{"compound": "LiCu3", "space_group": "I4/mmm", "method": "LDA", "mean density of states in a window of roughly ±0.2 eV centred on EF [states/eV per atom]": 0.300, "mean Fermi velocity ⟨vF⟩ [10⁵ m/s]": 8.948}
{"compound": "CrNbSe4", "space_group": "Cmmm", "method": "LDA", "average volume per atom [A^3/atom]": 21.3}